Calculations on a neutral vanadium-on-niobium antisite in niobium vanadium nitride (NbVN₂) [Pmm2] (32-atom host supercell) with DFT-PBEsol yield a density of states within about 0.4 eV of the Fermi level of 0.186 states/eV per atom.
With PBE+D3(BJ), we obtain for the V_Bi× defect in Rb-Bi compound Rb₃Bi [P6₃/mmc] (rubidium-rich, 24 atoms/cell) (remark: doubtful: it includes the strain energy of another functional's geometry) a defect formation energy of 0.56 eV.